1. InGaZnO<sub>4</sub> in the amorphous state, O atom (bonded to 2 In and 1 Zn; to 2 In, 1 Ga and 1 Zn without the defect; 2.51 Å from the defect) at an O vacancy (charge +2; the missing O was bonded to 2 In and 2 Ga; nearest metals Ga at 2.2 Å, In at 2.3 Å, Ga at 2.3 Å, In at 2.7 Å and Zn at 3.0 Å): LAK on r2SCAN geometries (remark: such values missed their lab check; a learned potential made the glass; includes a lasting rearrangement of the glass) ¹⁷O quadrupolar coupling constant C_Q 4.71 MHz
2. MeCHO adsorbed on α-cristobalite SiO2(101) with 4.9 single silanols per nm², coverage 0.61 per nm², reacted: C2H5O2 (with OH from the surface, on Si): RPBE-D3//r2SCAN+rVV10 (remark: the same calculation in r2SCAN+rVV10 missed its lab check; other products may be lower) reaction energy for chemisorption from the gas, with reaction at the surface (negative = exothermic) -0.56 eV
3. bare (0001)-oriented ruthenium surface, surface Ru atom (bonded to 9 Ru, and to S of the adsorbate; 0.1 Å above the adsorbate-free surface's top heavy atom) beside intact adsorbed SO2, adsorbed at an areal density of 0.99/nm²: PBEsol ΔSCF on r2SCAN+rVV10 geometries binding energy E<sub>b</sub> of the ruthenium 3d5/2 level with respect to the Fermi energy after calibration to one experimental line 279.60 eV, XPS chemical shift of Ru 3d5/2 from the substrate component -0.39 eV